## Na2SrZn2O4 (C2/m)
r2SCAN results
V/N: 14 Å^3/atom

## Ta2NbAu (P4/mmm)
r2SCAN results
V/N: 18 Å^3/atom

## CaSn2Se3 (P-3m1)
r²SCAN+rVV10 results
V/N: 27 Å^3/atom

## CoNiSb4 (P2/m)
r2SCAN results
V/N: 21 Å^3/atom

## Zr6TiSb2 (P-62m)
r2SCAN results
V/N: 22 Å^3/atom

## CsBr4Cl (I4_1/amd)
r²SCAN+rVV10 results
V/N: 37 Å^3/atom

## Cs2AgCmBr6 (Fm-3m)
r²SCAN+rVV10 results
V/N: 36 Å^3/atom

## BaLuCuSe3 (Cmcm)
r²SCAN+rVV10 results
V/N: 25 Å^3/atom

## K4RhIr3S8 (R-3m)
r2SCAN results
V/N: 20 Å^3/atom

## Zr3Rh2Ag (P4/mmm)
r2SCAN results
V/N: 18 Å^3/atom

## Sc4TiIn5 (P4/mmm)
r2SCAN results
V/N: 22 Å^3/atom

## Ag2HfSn (P4/mmm)
r2SCAN results
V/N: 20 Å^3/atom

## K6TiF12 (R-3)
r2SCAN results
V/N: 19 Å^3/atom

## NaCdPuCl6 (P-31c)
r²SCAN+U results
V/N: 28 Å^3/atom

## Mg2NiPdGa4 (Amm2)
r2SCAN results
V/N: 16 Å^3/atom

## Sr2Rh3Sb4 (Fmmm)
r2SCAN results
V/N: 24 Å^3/atom

## LaSc2S4 (Cmcm)
r2SCAN results
V/N: 21 Å^3/atom

## YIr2P2 (P4/nmm)
r2SCAN results
V/N: 16 Å^3/atom

## La4Cu3Al (Pmm2)
r2SCAN results
V/N: 26 Å^3/atom

## ordered NiRhAs0.5P0.5 (P4mm)
r2SCAN results
V/N: 12 Å^3/atom

## FrAsTeO6 (P312)
r2SCAN results
V/N: 17 Å^3/atom

## Ti5W (P-62m)
r2SCAN results
V/N: 17 Å^3/atom

## Y2VNi9 (P4/mmm)
r2SCAN results
V/N: 13 Å^3/atom

## TaVP (P-62m)
r2SCAN results
V/N: 14 Å^3/atom

## AcOs2Si2 (I4/mmm)
r2SCAN results
V/N: 19 Å^3/atom

## Rh5Ir4 (I4/mmm)
r2SCAN results
V/N: 14 Å^3/atom

## Sr6Co4O13 (C2/m)
r²SCAN+U results
V/N: 13 Å^3/atom

## Sc(BH4)3 (Fm-3c)
r2SCAN results
V/N: 9 Å^3/atom

## Sr5Ag (P4/mmm)
r2SCAN results
V/N: 47 Å^3/atom

## Mg5Pd3 (P-62m)
r2SCAN results
V/N: 17 Å^3/atom

## K3Al2(PO4)3 (Pna2_1)
r2SCAN results
V/N: 16 Å^3/atom

## HfPt9Sn2 (P4/mmm)
r2SCAN results
V/N: 16 Å^3/atom